K2Li2PuO4 (space group C2/m) by r2SCAN+U → formation energy -2.39 eV per atom
Rb4Cd2PbGe (rubidium cadmium lead germanide) (space group Amm2, #38) by r2SCAN+SOC → valence spin splitting 13 meV, valence spin splitting coefficient α 0.29 eV Å, conduction spin splitting 15 meV, conduction spin splitting coefficient α 0.39 eV Å
HfNbMo intermetallic (space group I4mm, #107) by r2SCAN meta-GGA → quadrupole coupling size (Nb) 26.1 MHz, highest NQR line (Nb) 4.35 MHz, field gradient Vzz (Mo) 2.85 ×10²¹ V/m², field gradient's asymmetry (Mo) 0.00, quadrupole coupling size (Mo) 1.52 MHz, highest NQR line (Mo) 0.455 MHz
YRu3Si2 (yttrium ruthenium silicide) (space group P6/mmm, #191) by r2SCAN meta-GGA → field gradient Vzz (Y) 2.21 ×10²¹ V/m², field gradient's asymmetry (Y) 0.00, field gradient Vzz (Ru) 3.18 ×10²¹ V/m², field gradient's asymmetry (Ru) 0.38, quadrupole coupling size (Ru) 35.3 MHz, highest NQR line (Ru) 10.3 MHz
Sc3Co2ZnIn3 (space group P-6) by r2SCAN meta-GGA → mean Bader charge (Sc) 1.47 e, mean Bader charge (Co) -1.11 e, mean Bader charge (Zn) -0.84 e, mean Bader charge (In) -0.45 e
BaPd3Sb (space group Imma) by r2SCAN meta-GGA → mean Bader basin volume (Ba) 27.5 Å³, mean Bader basin volume (Pd) 22.5 Å³, mean Bader basin volume (Sb) 25.3 Å³
CsClO4 (space group Pnma, #62) by r2SCAN meta-GGA → bulk modulus 15 GPa [measured: bulk modulus 15 GPa]
La2Rh intermetallic (space group Cmcm, #63) by r2SCAN meta-GGA → nearest neighbours (La–Rh) 2.76 Å
Mo2RhIr (space group Pmm2) by r2SCAN meta-GGA → states at the Fermi level per eV per atom of its element (Mo 4d) 0.77, states at the Fermi level per eV per atom of its element (Rh 4d) 0.45, states at the Fermi level per eV per atom of its element (Ir 5d) 0.42
CsNbO9S2 (space group Pnma, #62) by r2SCAN meta-GGA → distance to the next valence band 0.00 eV
LaBi2Sb2 (space group Cmcm) by r2SCAN+rVV10 → resistivity times mean free path along worst axis 135 ×10⁻¹⁶ Ω m²
NbKOI4 (space group C2, #5) by r2SCAN+rVV10 → electrons per atom (filled shells, K 3p) 6.0, band centre from the valence band top (filled shells, K 3p) -13.13 eV, electrons per atom (filled shells, Nb 4d) 3.3, band centre from the valence band top (filled shells, Nb 4d) -3.54 eV, electrons per atom (filled shells, O 2p) 4.6, band centre from the valence band top (filled shells, O 2p) -4.26 eV